Cl-doped amorphous In-Ga-O (one Cl_O, In:Ga = 2:1), O site whose first shell was In at 2.08, 2.14, 2.15 and 2.40 Å, electron chemical potential at the CBM, atomic chemical potentials set by ½Cl2 and ½O2; HSE06 (relaxed in HSE06) (remark: a learned potential made the glass; not checked against measurements; one site in one model; includes a lasting rearrangement of the glass); formation energy at charge -1: 3.78 eV
tantalum trialuminide (Al3Ta) [I4/mmm], Ta antisite on the Al site, Wyckoff multiplicity 2, site symmetry 4/mmm, D0_22 structure; PBEsol + dilute-defect thermodynamics with r2SCAN vibrations (remark: not checked against measurements); lg cd at thermal equilibrium, 400 °C, stoichiometric material, cd per lattice site: -9.3; log10 of the equilibrium defect concentration per lattice site at 400 °C with 0.2 at.% excess Al: -18.0; log10 of the equilibrium defect concentration per lattice site at 400 °C with 0.2 at.% excess Ta: -2.7
amorphous Ru50Ta50 with one Ru atom replaced by Sn, average over sites; r²SCAN (remark: a learned potential made the glass); electrons lost by Sn according to Bader charge analysis: -0.14 e; volume enclosed by the zero-flux surfaces around Sn: 17.4 Å³; on-site magnetic moment of Sn: 0.0 μB; nearest-neighbor distance of Sn: 2.63 Å
gas-phase reaction SnI4 → SnI3 + I; ωB97M(2)//PBE0-D3(BJ); BDE at 298 K: 227.6 kJ/mol
a-Al2O3 (7.2 OH/nm²) after the reaction O-H* + Mo(NtBu)2(NMe2)2 → O-Mo(NtBu)2(NMe2)* + HNMe2, reaction Mo(NtBu)2(NMe2)* + H2 → MoH(NtBu)(NHtBu)(NMe2)*, lateral cell area 2.22 nm², under 10 Pa of gas; transition-state theory on r2SCAN+rVV10 (remark: not checked against measurements; one patch of a glass that a learned potential made; the precursor's own reaction is doubtful; the slab has a lower form; with estimated vibrations); log10 A (s⁻¹), reaction from the adsorbed state, 250 °C: 10.5; log10 of the rate constant from the adsorbed state in s⁻¹ at 250 °C: -4.4
P21/c-phase HfO2 with 12.5% of the cation sites taken by Al and 6.25% of the anion sites taken by F, fully relaxed, single Hf28Al4O60F4 SQS; DFT-LDA (remark: not checked against measurements); mean high-frequency relative permittivity: 4.67
clean (10-10) facet of wurtzite-phase ZnO, reaction MoO2Cl2 → MoO2Cl* + Cl* (dissociative adsorption), 1.34 nm² simulation cell; HSE06-D3(BJ)//r2SCAN+rVV10 (remark: not checked against measurements); pre-reaction adsorption energy, negative when bound: -2.63 eV; energy of the product relative to the separated reactants: -3.09 eV
clean Si0.5Ge0.5(001)-2×1, band of the bend of SiH bonded to two Ge and Si (2 modes per cell) at the reacting site after the step SiH4(g) → SiH3* + H* (at the two atoms of one dimer (bare Si and bare Si)), slab model with a cell area of 2.5 nm²; rev-vdW-DF2 (remark: not checked against measurements; the product may have lower forms); infrared intensity per cell for polarization perpendicular to the surface: 0.3 km/mol
Ru_5 adsorbed on pristine β-Mo2N(001), most favorable lying-down configuration; GGA-PBEsol; shortest Ru-Ru distance in the cluster: 2.64 Å; d_min to surface N: 1.88 Å; Bader net charge on the supported cluster (positive = electron-deficient): -2.11 e; total Hirshfeld spin moment of the cluster: 0.0 μB; cluster adhesion energy referenced to the unrelaxed gas-phase cluster in its supported shape (positive means bound): 23.13 eV
H adlayer on the Al-terminated RuAl(100) surface, periodic surface cell of 1.07 square nanometres; RPBE//rev-vdW-DF2 (remark: not checked against measurements; lies above a mixture of thinner and denser layers in rev-vdW-DF2); average formation energy per adsorbate with respect to H2 gas, 3.7 adsorbates/nm²: -0.09 eV; average formation energy per adsorbate with respect to H2 gas, 7.4 adsorbates/nm²: -0.10 eV; average formation energy per adsorbate with respect to H2 gas, 11.2 adsorbates/nm²: -0.10 eV; average formation energy per adsorbate with respect to H2 gas, 14.9 adsorbates/nm²: -0.10 eV
Nb(110) with 3.3×10¹⁴ cm⁻² F adsorbed on the terrace, etch step *NbOF + *F → NbOF2(g) (the Nb is an adatom, and takes F from the terrace), in-plane supercell area: 1.23 nm2; r2SCAN+rVV10 (remark: not checked against measurements; the open-shell product is less sure); ΔE_rxn including desorption of the products: 5.00 eV
adsorption system of RuO4 on hydroxylated TiO2(001) (anatase), 4.7 terminal OH nm^-2, adsorbed as the whole molecule, 0.78 per square nanometre; rev-vdW-DF2//r2SCAN+rVV10 (remark: not checked against measurements; the real surface's reconstruction is left out); adsorption energy E_ads (negative = exothermic): -0.38 eV
bare, unpassivated (001) surface of the C54 polymorph of TiSi2, Cl atom (bonded to Hf) of intact adsorbed HfCl4, coverage 0.64 × 10¹⁴ cm⁻²; PBEsol ΔSCF on r2SCAN+rVV10 geometries (remark: its lab check passed, but had no case like this; the thin slab distorts; the surface is metastable, as it has a lower form; partly dissociated, with a bond stretched by over 18%); Cl 2p3/2 XPS peak position on a Fermi-referenced binding-energy scale calibrated with one measured line: 198.48 eV
indium (In) [I4/mmm], mode I cleavage on (110), body-centred tetragonal structure, cut between atomic planes 2.28 Å apart; r²SCAN (remark: not checked against measurements; in r2SCAN the structure is unstable, or nearly so, even before it's strained); ideal work of separation to form two surfaces relaxed with (1×1) periodicity: 0.850 J/m^2; rigid W_sep (both faces together, unrelaxed): 0.856 J/m^2; maximum traction under rigid separation: 4.82 GPa; opening displacement at peak traction: 0.6 Å; unrelaxed cleavage energy per broken bond: 0.15 eV
amorphous SiO2 with 4.1 OH per nm², reaction O-H* + RuO4 → O-RuO3(OH)* at a full inhibitor layer of CF3COOH (bound by CF3COOH + OH* → C2O2F3* + H2O; 3.4 per nm²), less one molecule per cell,, 1.45 nm² cell, gas at 10 Pa; transition-state theory on ωB97M-V//r2SCAN+rVV10 (remark: not checked against measurements; its electronic state is in doubt; one patch of a glass that a learned potential made; the product can fall back, so it assumes a further step that takes 1 s; the slab has a lower form; with estimated vibrations); log10 of the site-normalised net rate (s⁻¹) at 150 °C, parallel reactions not considered: -21.7; log10 of the site-normalised net rate (s⁻¹) at 250 °C, parallel reactions not considered: -19.9; log10 of the site-normalised net rate (s⁻¹) at 350 °C, parallel reactions not considered: -18.6
sinoite (disilicon dinitride oxide), Ta interstitial defect; DD-RSH-CAM; dNN(Ta–O) at q = -2: 1.88 Å; dNN(Ta–N) at q = -3: 2.24 Å; dNN(Ta–N) at q = -5: 2.20 Å